Calculated properties

## Pb4PoTe3 (space group Pm-3m)
r²SCAN+rVV10 results
energy of formation: -0.4 eV per atom

## CaCeN2 (space group #166)
DFT-r2SCAN results
calculated band gap: 1.6 eV

## CaScB3O7 (space group P21)
DD-r²SCANH results
excess of the least direct gap over the band gap by DD-r2SCANH: 0.10 eV

## Mn2Fe3Pd3 (space group P-4m2)
DFT-r2SCAN results
energy of formation: -0.1 eV per atom